First-principles data

When triclinic SrVMoO₆ in #1 is calculated with r2SCAN+U and HSE06, the strongest IR peak position is 577 cm⁻¹, the intensity of the strongest IR band is 1401 km/mol, the infrared intensity sum is 10145 km/mol and the highest polar LO phonon frequency is 862 cm⁻¹. We ran r2SCAN+U and HSE06 on CaNi2(AsO4)2 in R-3 (remark: has imaginary modes) and found that its ε_∞ is 3.48, its refractive index is 1.87, its linear birefringence is 0.044, its reflectance R (hν < E_g) is 0.091, its high-frequency polarizability α_∞ is 16.2 Å³ per formula unit and its highest polar LO phonon frequency is 940 cm⁻¹. We ran r²SCAN on orthorhombic BaLaGaO₄ in #19 (remark: signs depend on the cell's orientation) and found that its r52^el is 0.18 pm/V, its r63^el is 0.18 pm/V and its r41^el is 0.17 pm/V. We ran r2SCAN and PBEsol+U on rhombohedral GaCr₃HfSe₈ in #160 (remark: signs depend on the cell's orientation) and found that its piezoelectric matrix element d15 (strain-charge form) is -4.0 pC/N, its piezoelectric matrix element d22 (strain-charge form) is 1.0 pC/N, its piezoelectric matrix element d31 (strain-charge form) is 0.4 pC/N and its piezoelectric matrix element d33 (strain-charge form) is 1.3 pC/N. When tetragonal YbIrIn₅ in #123 is calculated with r²SCAN, the total e–ph coupling constant is 0.25, the relative contribution of the three lowest phonon branches to λ is 36 %, the superconducting critical temperature T_c is 0.00 K, the anisotropic T_c is 0.00 K, the Sommerfeld constant γ including the electron-phonon factor (1 + λ) is 7.9 mJ/(K² mol of formula units) and the electronic density of states N(E_F) for both spin directions is 0.38 per eV per atom. When Cs2KBP2 in C2/m is calculated with r2SCAN+rVV10, the root-mean-square displacement of boron atoms along a at 298 K is 0.174 angstrom, the RMS atomic displacement (B, b axis, 298 K) is 0.137 angstrom, the root-mean-square displacement of boron along the c axis at 298 K is 0.145 angstrom, the root-mean-square displacement of phosphorus atoms along a at 298 K is 0.190 angstrom, the RMS atomic displacement (P, b axis, 298 K) is 0.177 angstrom and the root-mean-square displacement of phosphorus along the c axis at 298 K is 0.172 angstrom. We ran HSE06 with spin–orbit coupling on TaAs2 in C2/m and found that its undoped Seebeck coefficient along the best-conducting direction at 300 K is -57 μV/K, its undoped Seebeck coefficient along the best-conducting direction at 600 K is -74 μV/K, its undoped Seebeck coefficient along the best-conducting direction at 900 K is -81 μV/K, its thermoelectric power of the undoped crystal along its second-best conducting axis at 300 K is -1 μV/K, its thermoelectric power of the undoped crystal along its second-best conducting axis at 600 K is -13 μV/K and its thermoelectric power of the undoped crystal along its second-best conducting axis at 900 K is -22 μV/K. We ran r²SCAN on marcasite-type ruthenium dinitride (at T = 300 K) (remark: metallic, and in good metals electrons carry most of the heat; the lattice part leaves out scattering by electrons, so may be too high) and found that its electronic contribution to the thermal conductivity at 300 K (Wiedemann–Franz law) is 23 W m⁻¹ K⁻¹, its intragrain lattice thermal conductivity along a for a grain size of 100 nm is 14 W m⁻¹ K⁻¹, its phonon thermal conductivity in the b direction inside one 100 nm grain is 23 W m⁻¹ K⁻¹ and its lattice thermal conductivity along the c axis within a single 100 nm grain is 16 W m⁻¹ K⁻¹.